DFT results

We ran TASK on a N3≡Ga• dangling bond near the SiO₂/GaN polar-face interfaces (0.7 Å deep in GaN, interface 1, Ga-face (0001) GaN/SiO₂) (remark: one site in one model; shallow levels aren't counted) and found that its stable charge with the Fermi level at the VBM of GaN is 1 e and its stable charge with the Fermi level at the CBM of GaN is 0.00 e.